Simulation summary

Compound; Symmetry; Case; Theory; Remark; Surface energy per unit area [J/m^2]
SrCu₃(101̄0) surface; No. 194; 10.8 Å thin film; HISS; doubtful: it includes the strain energy of another functional's geometry; 1.06
Hf₆NiSe₂(101̄0) surface; No. 189; 12.7 Å thin film; PBEsol; -; 1.43
Mg₅VRh₆(010) surface; No. 65; 6.5 Å thin film; r2SCAN+rVV10; doubtful: it includes the strain energy of another functional's geometry; 1.80
Ag₅Al(101̄0) surface; No. 189; 17.1 Å thin film; r2SCAN-L; doubtful: it includes the strain energy of another functional's geometry; 0.96
Zr₂AuC(100) surface; No. 63; 6.5 Å thin film; r2SCAN; -; 2.15
Ti2VSi2Ge; Cmmm; (010) surface, 4.3 Å film; r2SCAN; -; 1.06
MgAu6Zn5; Immm; (001) surface, 19.7 Å film; HSE06; doubtful: it includes the strain energy of another functional's geometry; 0.89
Mg₄PdBi(001) surface; No. 15; 10.5 Å thin film; PBEsol; -; 0.85